Calculated properties

An In atom (bonded to 5 O; to 6 O without the defect; 3.11 Å from the defect) at interstitial H (charge +1; as a hydroxyl; nearest metals In at 2.6 Å, In at 2.7 Å, Zn at 2.8 Å, Zn at 3.0 Å and In at 3.1 Å) in low-density amorphous structure of InGaZnO4 at 5.53 grams per cubic centimetre was studied in LAK on r2SCAN geometries (remark: such values missed their lab check, which had only other elements; a learned potential made the glass), where its ¹¹⁵In C_Q equals 244 MHz.